r²SCAN gives Si on Mg's site in MgZnO2 (space group Pmc21) (an ordered alloy) a distance from the Si atom to its nearest neighbour, O (charge +2) of 1.66 Å and a displacement of the Si atom from the lattice site (charge +2) of 0.03 Å.